Calculated properties

crystal  case  method  remark  kinetic energy of the H2O centre-of-mass motion normal to the surface after 31.3 fs [eV]  kinetic energy of the H2O centre-of-mass motion normal to the surface after 62.8 fs [eV]  kinetic energy of the H2O centre-of-mass motion normal to the surface after 97.3 fs [eV]  kinetic energy of the H2O centre-of-mass motion normal to the surface after 133.3 fs [eV]  kinetic energy of the H2O centre-of-mass motion normal to the surface after 169.3 fs [eV]
α-cristobalite SiO2(101) (4.9 F/nm²) with 1.2 HF/nm² added  recoil ejection of H2O from the surface, kick along the outward normal to the group H2O as a whole, which has no covalent bonds to the surface and whose O lies 0.46 Å below the highest atom, 1.63 nm² cell at 0 K, one trajectory after a recoil of 0.2623 eV  r2SCAN molecular dynamics  may be off, as the trajectory didn't conserve energy well  0.24  0.21  0.19  0.18  0.17